Computed values

orthorhombic Co2FeWP2 [No. 31] by MACE-MPA-0 (machine-learned potential) => E_form -0.49 eV atom⁻¹
LuInO3 [R-3] by r2SCAN meta-GGA => E_form -2.84 eV atom⁻¹
rhombohedral AlScCl6 [No. 148] by PET-OMat-S (machine-learned potential) => E_form -1.91 eV atom⁻¹
WMoTe4 [Pm], sheet, 1 layer by DFT (PBE) (remark: doubtful: it includes the strain energy of another functional's geometry) => E_form -0.18 eV atom⁻¹
monoclinic InBiS3 [No. 8] by PET-OMat-S+D3(BJ) (machine-learned potential) => E_form -0.47 eV atom⁻¹
orthorhombic WTe2, 2D slab, 1-layer slab by DFT-LDA (remark: doubtful: it includes the strain energy of another functional's geometry) => E_form -0.06 eV atom⁻¹
Fe3Pt6Ni2Ag [C2/m] by WC (remark: doubtful: it includes the strain energy of another functional's geometry) => E_form -0.12 eV atom⁻¹
Cd3HgMgSe5 [Cm] by r2SCAN meta-GGA => E_form -0.80 eV atom⁻¹
trigonal ordered Ga0.5In0.5As0.5Sb0.5 [No. 156] by MACE-MPA-0 (machine-learned potential) => E_form -0.21 eV atom⁻¹
tetragonal VTa2C3 [No. 139] by TPSS (remark: doubtful: it includes the strain energy of another functional's geometry) => E_form -0.63 eV atom⁻¹
Nb12Al2GaSn [Fm-3] by LAK (remark: doubtful: it includes the strain energy of another functional's geometry) => E_form -0.19 eV atom⁻¹
orthorhombic ordered Cd0.25Mg0.75Se0.5Te0.5 [No. 35] by PBE+D3(BJ) (remark: doubtful: it includes the strain energy of another functional's geometry) => E_form -0.83 eV atom⁻¹